Q: What does HSE06 give for a defect pair of a Ga-on-As antisite defect and an As-site vacancy (GaAs–VAs) in GaAs (charge 0, spin 1/2, about C1 symmetry, nucleus: As with 4 Ga at 2.45 to 2.47 Å, 4.21 Å from the atom with the most spin) (remark: the isotropic part lacks core polarization; in a test radical the isotropic part was over 25% off the all-electron value)?
A: The Fermi contact hyperfine constant of ⁷⁵As is 26.5 MHz and the axial hyperfine interaction parameter b for ⁷⁵As (where A∥ = a + 2b) is 8.93 MHz.